Compound	System	Functional	Remark	Isotropic hyperfine coupling constant of ¹⁷⁷Hf [MHz]	¹⁷⁷Hf anisotropic hyperfine parameter b (A∥ = a + 2b) [MHz]
m-hafnium oxide	substitutional Lu on the Hf site complexed with substitutional Sc on the Hf site, charge -1, spin 1/2, about C1 symmetry, nucleus: Hf with 7 O at 2.03 to 2.27 Å, 3.87 Å from the atom with the most spin	HSE	this charge is never the stable one; the isotropic part lacks core polarization	-2.16	0.04